Simulation summary

Task: estimate the DFT-r2SCAN result for orthorhombic rubidium chromate (space group Pnma, #62).
Answer: first moment of the normalized rubidium partial phonon density of states 80 cm⁻¹, first moment of the normalized chromium partial phonon density of states 445 cm⁻¹ and first moment of the normalized oxygen partial phonon density of states 408 cm⁻¹

Task: estimate the r²SCAN with spin–orbit coupling result for electrons in monoclinic In₂F₃ (space group C2/m, #12).
Answer: thermopower S with 1e+18 carriers/cm³ at 900 K -592 μV K⁻¹, thermopower S with 1e+19 carriers/cm³ at 900 K -396 μV K⁻¹, thermopower S with 1e+20 carriers/cm³ at 900 K -209 μV K⁻¹ and thermopower S with 1e+21 carriers/cm³ at 900 K -69 μV K⁻¹

Q: What does r²SCAN with spin–orbit coupling give for holes in wurtzite-stannite Ag₂ZnGeS₄ (remark: The undoped crystal's own electrons and holes change the coefficient by 10 μV/K or more up to 10¹⁸ per cm³ at 900 K, and the second set's often at heavier doping and lower temperature too. Those values hang on the gap, and on giving electrons and holes the same relaxation time. r2SCAN usually makes a gap too narrow. HSE06 gives these bands a gap of 1.89 eV)?
A: The thermopower S with 1e+18 carriers/cm³ at 900 K is 709 μV K⁻¹, the thermopower S with 1e+19 carriers/cm³ at 900 K is 522 μV K⁻¹, the thermopower S with 1e+20 carriers/cm³ at 900 K is 327 μV K⁻¹ and the thermopower S with 1e+21 carriers/cm³ at 900 K is 149 μV K⁻¹.

Q: What does PBEsol with spin–orbit coupling give for YPtP (space group P-6m2)?
A: The superconducting pairing gap is 0.10 meV, the London penetration length is 56 nm, the coherence length is 810 nm, the Sommerfeld constant γ including the electron-phonon factor (1 + λ) is 4.1 mJ/(K² mol of formula units), the total DOS at the Fermi level (both spins) is 0.40 per eV per atom and the Drude plasma energy is 4.3 eV.